According to vdW-DF2, CsKCa2Sb2 (P4mm) has a volume of 43.6 Å³/atom.
At the r²SCAN level, a neutral Ge-on-P antisite (GeP) in IrGeP (Pmn21) (pure-element reservoirs, 24-atom supercell) shows a formation enthalpy of 1.21 eV.
At the HSE06 level, Ta3Nb4Co6 (R-3m) shows an electronic density of states near the Fermi level (within about 0.4 eV) of 0.690 states/eV per atom.
At the HSE12s level, the (10-10) Y6RuSb2 surface (P-62m) (slab thickness = 21.1 Å) shows a work function φ of 2.94 eV.